Calculated properties

FeCo5Si2 (space group P4/mmm) was studied in r2SCAN, where its enthalpy of formation equals -0.3 eV atom⁻¹.
Within PBE, La2Yb3Br12 (space group P-3) is found to have an enthalpy of formation of -1.9 eV atom⁻¹.
TiVCrB2 (space group P4_2/mnm) was studied in r2SCAN, where its enthalpy of formation equals -0.7 eV atom⁻¹.
Bi2IBr (space group C2/m) was studied in r2SCAN+D4, where its enthalpy of formation equals -0.4 eV atom⁻¹.
CsVWCl7 (space group P4_2/mmc) was studied in r2SCAN+rVV10, where its enthalpy of formation equals -1.6 eV atom⁻¹.
Sm2MnFeO6 (space group P2_1/c) was studied in r2SCAN, where its enthalpy of formation equals -2.9 eV atom⁻¹.
K3As7 (space group P2_1/m) was studied in r2SCAN+rVV10, where its enthalpy of formation equals -0.4 eV atom⁻¹.
Hf2GeSi (space group P-4m2) (nonmagnetic calculation) was studied in r2SCAN, where its enthalpy of formation equals 0.4 eV atom⁻¹.